AgHf2Mg (space group P4mm) was studied in r²SCAN, where its colour CIELAB (L*) equals 81, its colour CIELAB (a*) equals 0.00, its colour CIELAB (b*) equals 0.00 and its colour CIELAB (C*) equals 1. Within r²SCAN, ZnAuCa (space group Pnma) is found to have a colour CIELAB (L*) of 80, a colour CIELAB (a*) of -2, a colour CIELAB (b*) of -6 and a colour CIELAB (C*) of 7. Mn2Y3N6 (space group I4/mmm) was studied in r²SCAN, where its colour CIELAB (L*) equals 65, its colour CIELAB (a*) equals -4, its colour CIELAB (b*) equals -4 and its colour CIELAB (C*) equals 6. Within r²SCAN+U, ScMn2Sr3O9 (space group P-3m1) is found to have a colour CIELAB (L*) of 53, a colour CIELAB (a*) of -8, a colour CIELAB (b*) of -2 and a colour CIELAB (C*) of 8. Within r²SCAN, WTiB4 (space group Immm) is found to have a colour CIELAB (L*) of 86, a colour CIELAB (a*) of -1, a colour CIELAB (b*) of 7 and a colour CIELAB (C*) of 7. InNiY4 (space group F-43m) was studied in r²SCAN, where its colour CIELAB (L*) equals 79, its colour CIELAB (a*) equals -4, its colour CIELAB (b*) equals 0.00 and its colour CIELAB (C*) equals 4. Within r²SCAN+rVV10, Sc3AsTe3 (space group P63/m) is found to have a colour CIELAB (L*) of 68, a colour CIELAB (a*) of -4, a colour CIELAB (b*) of 1 and a colour CIELAB (C*) of 4. Within r²SCAN, Cu3HfSi2 (space group C2/m) is found to have a colour CIELAB (L*) of 76, a colour CIELAB (a*) of 0.00, a colour CIELAB (b*) of -1 and a colour CIELAB (C*) of 1. Within r²SCAN, SnInYLa (space group Amm2) is found to have a colour CIELAB (L*) of 74, a colour CIELAB (a*) of -1, a colour CIELAB (b*) of 3 and a colour CIELAB (C*) of 3. Within r²SCAN, Au3Zr (space group Pmmn) is found to have a colour CIELAB (L*) of 76, a colour CIELAB (a*) of -2, a colour CIELAB (b*) of 9 and a colour CIELAB (C*) of 9. Sc3TiAs4 (space group Cmmm) was studied in r²SCAN, where its colour CIELAB (L*) equals 71, its colour CIELAB (a*) equals -1, its colour CIELAB (b*) equals 0.00 and its colour CIELAB (C*) equals 1. Y4Pd3Ga16 (space group P4/mmm) was studied in r²SCAN, where its colour CIELAB (L*) equals 83, its colour CIELAB (a*) equals 1, its colour CIELAB (b*) equals 0.00 and its colour CIELAB (C*) equals 1. S-phase Al2CuMg was studied in r²SCAN, where its colour CIELAB (L*) equals 84, its colour CIELAB (a*) equals 2, its colour CIELAB (b*) equals -5 and its colour CIELAB (C*) equals 6. Within r²SCAN, Au2MgSc2 (space group P4/mbm) is found to have a colour CIELAB (L*) of 81, a colour CIELAB (a*) of -1, a colour CIELAB (b*) of 4 and a colour CIELAB (C*) of 4. PtPd5Hf2 (space group Pbam) was studied in r²SCAN, where its colour CIELAB (L*) equals 82, its colour CIELAB (a*) equals -2, its colour CIELAB (b*) equals -2 and its colour CIELAB (C*) equals 3. Cu2Pd10La (space group Fmmm) was studied in r²SCAN, where its colour CIELAB (L*) equals 79, its colour CIELAB (a*) equals 1, its colour CIELAB (b*) equals 3 and its colour CIELAB (C*) equals 3. Within r²SCAN, Mn3V2Si (space group Cmmm) is found to have a colour CIELAB (L*) of 76, a colour CIELAB (a*) of 1, a colour CIELAB (b*) of -1 and a colour CIELAB (C*) of 2. ordered In0.2Ga0.4Al0.4 (space group C2/m) was studied in r²SCAN, where its colour CIELAB (L*) equals 91, its colour CIELAB (a*) equals 0.00, its colour CIELAB (b*) equals -1 and its colour CIELAB (C*) equals 1. W2Rh3Ir3 (space group Amm2) was studied in r²SCAN, where its colour CIELAB (L*) equals 83, its colour CIELAB (a*) equals -1, its colour CIELAB (b*) equals -1 and its colour CIELAB (C*) equals 2. Pt9Na3B5 (space group Cmcm) was studied in r²SCAN, where its colour CIELAB (L*) equals 76, its colour CIELAB (a*) equals 1, its colour CIELAB (b*) equals 5 and its colour CIELAB (C*) equals 5. Al4Au3CuLa2 (space group P-4m2) was studied in r²SCAN, where its colour CIELAB (L*) equals 75, its colour CIELAB (a*) equals 0.00, its colour CIELAB (b*) equals -2 and its colour CIELAB (C*) equals 2. Within r²SCAN, Ni2SiP (space group Pmmn) is found to have a colour CIELAB (L*) of 77, a colour CIELAB (a*) of 1, a colour CIELAB (b*) of 3 and a colour CIELAB (C*) of 3. Al16Ni7Mg6 (space group Fm-3m) was studied in r²SCAN, where its colour CIELAB (L*) equals 83, its colour CIELAB (a*) equals 0.00, its colour CIELAB (b*) equals 4 and its colour CIELAB (C*) equals 4. Within r²SCAN, hexagonal terbium(III) hydride is found to have a colour CIELAB (L*) of 58, a colour CIELAB (a*) of 2, a colour CIELAB (b*) of -6 and a colour CIELAB (C*) of 6.